{"compound": "CsTm2Cu3Se5", "space_group": "Cmcm", "method": "DFT-r2SCAN", "splitting of the top two valence bands [eV]": 0.02}